DFT results

HgMg3S2Te2 (P3m1) by hybrid DFT (HSE06) → calculated band gap 1.30 eV
MnAl (Pm-3m), -1% biaxial strain in the (111) plane by SevenNet-l3i5 (machine-learned potential) (remark: without LO-TO splitting) → ω_max(Γ) 317 1/cm
WTe2 (R3m) by rVV10 → V/N 26.8 Å³ per atom
MnFeIn₂ (Fm3̄m) by DFT-PBEsol (remark: without LO-TO splitting) → ω_max(Γ) 208 1/cm
LiBO₂ (C2/c) by HSE06+D3 (remark: without LO-TO splitting) → ω_max(Γ) 1304 1/cm
Ag₂Al₂TeS₃ (C2) by DFT (r2SCAN) → V/N 23.3 Å³ per atom
ScZrLiZn (P4mm) by DFT (r2SCAN) → density of states within about 0.2 eV of the Fermi energy 0.944 states/eV per atom, mean Fermi speed 1.703 10⁵ m/s, unscreened plasma energy averaged over polarisation directions 2.095 eV, bare in-plane plasma frequency ωp,ab 2.079 eV, ħω_p,c 2.127 eV, bulk resistivity × MFP, directional mean 24.11 10⁻¹⁶ Ω m²
Zr₃AgZn₂ (P4mm) by vdW-DF2 → E_f -0.14 eV/atom
Cs3Au2Br (P4/mmm) by hybrid DFT (HSE06) → calculated band gap 2.01 eV
Na₂In₃Br₂Cl₃ (Cm) by mBEEF (remark: doubtful: it includes the strain energy of another functional's geometry) → energy relative to the composition-weighted average of Na₂In₃Br₅ and Na₂In₃Cl₅ in their C2/m forms -0.916 meV atom⁻¹
Ni2GeO4 (Fd-3m), +2% biaxial strain in the (001) plane by PBEsol0 → V/N 9.9 Å³ per atom
Ba₂RuTaO₆ (Fm3̄m) by DFT-PBEsol → E_f -2.57 eV/atom
FrAu₂CuSe₂ (C2/m), uniaxial strain ∥ [010]: +1% by DFT-PBEsol (remark: doubtful) → mean clamped-ion dielectric constant 6.419, n∞ (orientational average) 2.534
In₂Al₂GaN₄As (Imm2) by DFT-PBEsol → frequency of the lowest Γ-point optical mode (negative values denote imaginary frequencies) 75.11 1/cm
SiGe (Cm) by hybrid DFT (HSE06) → calculated band gap 1.01 eV; vs experiment: Si0.5Ge0.5 (alloy, amorphous): optical gap = 1.45 eV (film, hydrogenated a-Si,Ge:H, about 50 at.% Ge, glow discharge, Tauc plot)
VP₄ (C2/c), (100) biaxial strain, ε = -2.4% by MS1 → density of states within about 0.2 eV of the Fermi energy 0.429 states/eV per atom